Computed values

Task: estimate the r2SCAN+rVV10 result for the Ru/o-Hf₀.₅Zr₀.₅O₂/Ru stack in short circuit ((111)-oriented Pca2_1 film, (0001)-oriented metal) (6 cation planes thick, ordered alloy, at +2% biaxial strain, hcp Ru strained to fit the film, abrupt single-domain model, polarization counted from cubic fluorite, at the interface that the polarization points away from) (remark: not checked against measurements).
Answer: areal density of contacts from the film's Hf to the electrode's Ru 14.9 per nm², shortest length of contacts from the film's Hf to the electrode's Ru 2.95 Å and mean length of contacts from the film's Hf to the electrode's Ru 3.38 Å